With r2SCAN, we obtain for LuIn3 in Pm-3m (remark: doubtful) a mean Fermi velocity of 7.630 10⁵ m/s.
With PBE, we obtain for TiTaN2 in P4/mmm (remark: doubtful) a mean Fermi velocity of 7.740 10⁵ m/s.
Calculations on TaVP2 in Imm2 with PBEsol yield a mean Fermi velocity of 2.633 10⁵ m/s.
With PBE, we obtain for NiAg in R-3m a mean Fermi velocity of 3.114 10⁵ m/s.
With LDA, we obtain for HgSb3 in Pm-3m (on the lattice of HgBi3) (remark: doubtful) a mean Fermi velocity of 5.101 10⁵ m/s.
With PBE, we obtain for ordered PTe0.5Se0.5 in R-3m (remark: doubtful) a mean Fermi velocity of 12.96 10⁵ m/s.
Calculations on Co2RuSi in Fm-3m (at the lattice parameters of Co2MnSi) with LDA (remark: doubtful) yield a mean Fermi velocity of 1.655 10⁵ m/s and a spin polarisation near the Fermi level of -58.24 %.
With PBEsol, we obtain for WAs in P63mc (remark: doubtful) a mean Fermi velocity of 3.469 10⁵ m/s.
With PBEsol, we obtain for MnS in P63/mmc (at 10 GPa) a mean Fermi velocity of 2.607 10⁵ m/s and a largest spin moment on one atom of 2.578 μB. In the lab, MnS (α, Fm-3m) at ambient pressure shows an ordered moment of 5 μB (for Mn, 4.2 K).
With PBE, we obtain for hcp Mg in P63/mmc (-3.6% biaxial (11-20) strain at constant perpendicular cell length) a mean Fermi velocity of 10.03 10⁵ m/s, an energy relative to the unstrained cell of 18.41 meV/atom and a mean in-plane stress, positive in tension of -3.955 GPa.
With PBEsol, we obtain for L10 NiCu a mean Fermi velocity of 2.835 10⁵ m/s.
With r2SCAN, we obtain for TiAl in Cmmm (on the lattice of MoAl) (remark: doubtful) a mean Fermi velocity of 3.780 10⁵ m/s.